First-principles data

Calculations on Sn$_{\mathrm{Si}}$ in zircon-type ZrSiO$_4$ with r2SCAN (remark: this charge state isn't settled) yield a d$_{min}$(Sn–O), q = +4 of 1.90 Å, an off-centre displacement of the Sn atom at charge +4 of 1.72 Å, a d$_{min}$(Sn–O), q = +3 of 1.89 Å, an off-centre displacement of the Sn atom at charge +3 of 1.44 Å, a d$_{min}$(Sn–O), q = 0 of 1.89 Å and an off-centre displacement of the Sn atom at charge 0 of 0.01 Å.